crystal	case	functional	remark	¹⁷O a_iso [MHz]	principal value of A(¹⁷O) with the smallest magnitude [MHz]	principal ¹⁷O hyperfine coupling constant of intermediate magnitude [MHz]	¹⁷O hyperfine principal value (largest in magnitude) [MHz]
amorphous indium gallium zinc oxide with an atomic ratio of In:Ga:Zn = 5:1:6	O atom (neighbours Zn at 2.00 Å (which has 5 O), Zn at 2.00 Å (4 O), Zn at 2.07 Å (4 O), In at 2.12 Å (3 O); 4.07 Å from the defect) at an O vacancy holding one H (charge 0; as H on metal; the missing O was bonded to 2 In and 2 Zn; nearest metals Zn at 1.9 Å, Zn at 2.1 Å, In at 2.1 Å, In at 2.3 Å and In at 3.7 Å)	LAK on r2SCAN geometries	not checked against measurements; a learned potential made the glass; this form is never the stable one in HSE06	-22.1	-9.1	-9.3	-47.7